DFT results

[r2SCAN shifted to the HSE06 gap] phospham (PN2H) (space group P2_12_12_1, No. 19): refractive index at 589 nm (along a) = 1.93, refractive index at 589 nm (along b) = 1.85, refractive index at 589 nm (along c) = 1.86
[r2SCAN+rVV10 shifted to the HSE06 gap] ordered Rb0.5K1.5PaSe3 (space group C2/m, No. 12): refractive index at 589 nm (at 17° from c) = 2.12, refractive index at 589 nm (nearly perpendicular to the ac plane) = 2.28, refractive index at 589 nm (at 31° from a) = 2.31
[r2SCAN shifted to the HSE06 gap] TiZnCdO4 (space group Cmcm, No. 63): refractive index at 589 nm (along a) = 1.98, refractive index at 589 nm (along b) = 2.05, refractive index at 589 nm (along c) = 2.07
[r2SCAN+rVV10 shifted to the HSE06 gap] ordered Rb1.5Li1.5As (space group R-3m, No. 166): refractive index at 589 nm (across c) = 2.92, refractive index at 589 nm (along c) = 2.84
[r2SCAN+U shifted to the HSE06 gap] MnLuCsO3 (space group Cmcm, No. 63): refractive index at 589 nm (along a) = 1.97, refractive index at 589 nm (along b) = 1.89, refractive index at 589 nm (along c) = 1.94
[r2SCAN shifted to the HSE06 gap] Cs3HSe2O8 (space group C2/m): refractive index at 589 nm (nearly perpendicular to the ab plane) = 1.62, refractive index at 589 nm (along b) = 1.64, refractive index at 589 nm (at 4° from a) = 1.66
[r2SCAN shifted to the HSE06 gap] ordered Sr1.5Ca0.5ReN3 (space group P-3m1, No. 164): refractive index at 589 nm (across c) = 2.41, refractive index at 589 nm (along c) = 2.29
[r2SCAN shifted to the HSE06 gap] Bi2Ag2O2SeS (space group P4mm, No. 99): refractive index at 589 nm (across c) = 3.61, refractive index at 589 nm (along c) = 3.45
[r2SCAN shifted to the HSE06 gap] Ta2Ti2Pb4O13 (space group Imm2, No. 44): refractive index at 589 nm (along a) = 2.61, refractive index at 589 nm (along b) = 2.50, refractive index at 589 nm (along c) = 2.53
[r2SCAN+rVV10 shifted to the HSE06 gap] C12H32Cl2CuN4O8 (space group P-1, No. 2): refractive index at 589 nm (at 8° from a) = 1.57, refractive index at 589 nm (at 34° from b) = 1.59, refractive index at 589 nm (nearly perpendicular to the ab plane) = 1.63
[r2SCAN+rVV10 shifted to the HSE06 gap] C11H9N3O (space group P-1, No. 2): refractive index at 589 nm (at 24° from b) = 1.55, refractive index at 589 nm (at 16° from a) = 2.00, refractive index at 589 nm (at 24° from c) = 2.20
[r2SCAN+U shifted to the HSE06 gap] Sr2CeCrO6 (space group P21/c): refractive index at 589 nm (at 7° from a) = 2.28, refractive index at 589 nm (along b) = 2.31, refractive index at 589 nm (nearly perpendicular to the ab plane) = 2.41
[r2SCAN shifted to the HSE06 gap] ordered CaIn0.5Al0.5F4 (space group P2/m, No. 10): refractive index at 589 nm (at 12° from c) = 1.60, refractive index at 589 nm (along b) = 1.62, refractive index at 589 nm (at 13° from a) = 1.73
[r2SCAN shifted to the HSE06 gap] Th2MnN4 (space group I4/mmm, No. 139): refractive index at 589 nm (across c) = 3.77, refractive index at 589 nm (along c) = 3.61
[r2SCAN shifted to the HSE06 gap] HoGaO3 (space group Pnma): refractive index at 589 nm (along a) = 2.01, refractive index at 589 nm (along b) = 1.98, refractive index at 589 nm (along c) = 2.01
[r2SCAN+rVV10 shifted to the HSE06 gap] Rb2Cu2PdBr6 (space group C2/m): refractive index at 589 nm (at 8° from a) = 1.99, refractive index at 589 nm (nearly perpendicular to the ab plane) = 3.04, refractive index at 589 nm (along b) = 4.04